First-principles data

* ZrTa₃Si₂C₆ (P3m1, #156): DFT (PBEsol) volume per atom 13.1 A^3/atom
* V₂AgTe₄ (P3m1, #156): MACE-MPA-0 (machine-learned potential) (remark: doubtful: it includes the strain energy of another functional's geometry) E_f -0.20 eV per atom